DFT results

PBEsol gives a (11-20)-oriented AgAuLaPd surface (R3m) (4.6 Å film) (remark: doubtful) a work function of 4.21 eV.
WC gives C₇Mo₂Si₅ (R3m) a density of states within about 0.4 eV of the Fermi level of 0.268 states/eV per atom.